Computed values

Au₂AsPO₈ [P4̄, #81] by vdW-DF3-opt2 => orientationally averaged effective hole mass (harmonic average) 2.819 m0, shear modulus (VRH average) 37.44 GPa, Young's modulus E in the Hill approximation 92.96 GPa, ω_max(Γ) of the simulation cell 970.2 cm⁻¹, alloy formation enthalpy from the I4̄ parent compounds AuAsO₄ and AuPO₄ 8.124 meV atom⁻¹, Poisson's ratio (Voigt–Reuss–Hill average) 0.241
Bi2Ti2O7 [C2/m] by GGA-PBEsol => orientationally averaged effective hole mass (harmonic average) 2.067 m0, shear modulus (VRH average) 22.89 GPa, Young's modulus E in the Hill approximation 60.46 GPa, Poisson's ratio (Voigt–Reuss–Hill average) 0.321, longitudinal sound speed in the polycrystalline material 3.680 km/s
wolframite-type magnesium molybdate [P2/c, #13] by r2SCAN meta-GGA (remark: doubtful) => orientationally averaged effective hole mass (harmonic average) 2.949 m0
Zn₄SSe₂Te [R3m, #160] by rev-vdW-DF2 (remark: doubtful: the gap is so narrow that the bands may be inverted) => orientationally averaged effective hole mass (harmonic average) 0.186 m0
TlAsP₂Se₆ [P2₁, #4] by r2SCAN meta-GGA => orientationally averaged effective hole mass (harmonic average) 1.316 m0
ScCuSnS₃ [Cmc2₁, #36] by r2SCAN meta-GGA => orientationally averaged effective hole mass (harmonic average) 1.234 m0
InGaSe₃ [P2₁/m, #11], 2D sheet, 4 layers by GAM => orientationally averaged effective hole mass (harmonic average) 0.460 m0
RbSrSb [P4/nmm, #129] by AK13 => orientationally averaged effective hole mass (harmonic average) 1.804 m0
MgAgInSe₃ [Cm, #8] by optB88-vdW (remark: doubtful: the gap is so narrow that the bands may be inverted) => orientationally averaged effective hole mass (harmonic average) 0.865 m0
BaSrH2Br4 [Pm] by rSCAN => orientationally averaged effective hole mass (harmonic average) 3.211 m0
InAl₂NP₂ [Imm2, #44] by vdW-DF2 (remark: doubtful) => orientationally averaged effective hole mass (harmonic average) 0.321 m0
Ra₂Mg₂SbPH₂ [Pm, #6] by SOGGA => orientationally averaged effective hole mass (harmonic average) 0.580 m0, alloy formation enthalpy from the P3m1 parent compounds RaMgPH and RaMgSbH 9.036 meV atom⁻¹